Computed values

1. TaNbRu3 [Cmcm]: r2SCAN E_f -0.24 eV per atom
2. Ba3Au2Hg2Sb4 [No. 164]: LDA (remark: doubtful: it includes the strain energy of another functional's geometry) E_f -0.71 eV per atom
3. BaSrAu2Sn [No. 8]: PET-MAD-S 1.6 (machine-learned potential) E_f -0.80 eV per atom
4. C18H4I4N4S4 [No. 2]: PET-OMat-S+D3(BJ) (machine-learned potential) E_f 0.12 eV per atom